Calculated properties

Calculations on the NiMg5 (110) surface (P4/mmm) (8.8-Å-thick slab) with hybrid DFT (HSE06) yield a computed band gap of 0.00 eV.
With hybrid DFT (HSE06), we obtain for the Ir3Ru (111) surface (Pm-3m) (11.0-Å-thick slab) a computed band gap of 0.00 eV.
Calculations on the In5Co (100) surface (I4/mcm) (3.5-Å-thick slab) with hybrid DFT (HSE06) yield a computed band gap of 0.00 eV.
Calculations on Sn3Pd2PtY3 (P-62m) with hybrid DFT (HSE06) yield a computed band gap of 0.00 eV.